Calculated properties

Task: estimate the r²SCAN+rVV10 with HSE06 band edges result for a tetragonal SnO(001)/cubic BaO(100) heterostructure, lattice match 2.
Answer: valence offset (film less substrate) 0.300 eV and conduction offset (film less substrate) -2.68 eV

Task: estimate the r²SCAN+rVV10 with HSE06 band edges result for Pnma MoO3(100) on Fm-3m CaF2(110).
Answer: valence offset (film less substrate) -0.955 eV and conduction offset (film less substrate) -7.24 eV

Task: estimate the r²SCAN+rVV10 with HSE06 band edges result for a rhombohedral KLaS$_{2}$(0001)/hexagonal WSe$_{2}$(0001) heterostructure.
Answer: valence offset (film less substrate) 0.700 eV and conduction offset (film less substrate) 2.73 eV

Q: What does r²SCAN+rVV10 with HSE06 band edges give for a tetragonal BaZrN$_{2}$(001)/orthorhombic Ca$_{2}$Si(100) heterostructure?
A: The valence offset (film less substrate) is -1.64 eV and the conduction offset (film less substrate) is -0.336 eV.

Task: estimate the r²SCAN+rVV10 with HSE06 band edges result for a rhombohedral KLaTe$_{2}$(0001)/hexagonal MoTe$_{2}$(0001) heterostructure.
Answer: valence offset (film less substrate) 1.09 eV and conduction offset (film less substrate) 1.84 eV

Q: What does r²SCAN+rVV10 with HSE06 band edges give for F-43m BeS(110) on R-3 ZnTiO3(0001)?
A: The valence offset (film less substrate) is -0.282 eV and the conduction offset (film less substrate) is -0.964 eV.

Q: What does r²SCAN+rVV10 with HSE06 band edges give for a cubic SrO(100)/cubic ScNiSb(110) heterostructure?
A: The valence offset (film less substrate) is -3.35 eV and the conduction offset (film less substrate) is 1.07 eV.

Q: What does r²SCAN+rVV10 with HSE06 band edges give for a cubic RuS$_{2}$(100)/tetragonal Cu$_{2}$WS$_{4}$(001) heterostructure?
A: The valence offset (film less substrate) is 0.443 eV and the conduction offset (film less substrate) is -0.110 eV.